Computed values

A (10-1) slab of (C6H10N2)Br2 (P-1) was studied in r2SCAN+rVV10, where its surface energy equals 0.2 J/m2.